Task: estimate the the RPA on the rivals' mixture (on r²SCAN's orbitals) result for KInSnP2 (space group R3m).
Answer: energy above the rivals' mixture by the RPA 42 meV per atom